First-principles data

At the r²SCAN level, NaTl3Br4 (sodium thallium bromide) (Cmmm, no. 65) (+3% uniaxial strain along [010]) shows a longest Na–neighbour distance in the first coordination sphere of 3.196 angstrom and an avg. transverse strain ε_T of -0.407 %.

At the r²SCAN level, Au1 Ba1 Na1 Se1 Te1 (P2, no. 3) (-0.8% uniaxial strain along [010]) shows a longest Na–neighbour distance in the first coordination sphere of 3.346 angstrom and an avg. transverse strain ε_T of 0.322 %.

At the r²SCAN level, Ga2 Na2 O2 S1 Se1 (Pm, no. 6) (+1% biaxial strain in the (001) plane) shows a longest Na–neighbour distance in the first coordination sphere of 2.387 angstrom and a strain perpendicular to the (001) plane of -0.877 %.

According to r²SCAN, double perovskite NaLa2TaO6 (-1.6% biaxial strain in the (010) plane) has a longest Na–neighbour distance in the first coordination sphere of 2.360 angstrom and a strain perpendicular to the (010) plane of 1.508 %.